α-aluminium oxide (R-3c), Nb_Al, charge 0, spin 1, about C3 symmetry, nucleus: Al with 6 O at 1.84 to 1.98 Å, 3.57 Å from the atom with the most spin, mean of 3 alike / DD-PBE0 on HSE06 geometries (remark: the isotropic part lacks core polarization) / isotropic component of the aluminum-27 hyperfine interaction: 7.41 MHz / ²⁷Al anisotropic hyperfine constant b (A∥ = a + 2b): 0.69 MHz
wurtzite AlN (P63mc), Sc on Al's site next to interstitial N, charge +2, spin 1/2, about Cs symmetry, nucleus: Al with 4 N at 1.85 to 1.95 Å, 4.49 Å from the atom with the most spin, mean of 2 alike / PBEsol on HSE06 geometries (remark: the isotropic part lacks core polarization) / isotropic component of the aluminum-27 hyperfine interaction: 3.67 MHz / ²⁷Al anisotropic hyperfine constant b (A∥ = a + 2b): 0.64 MHz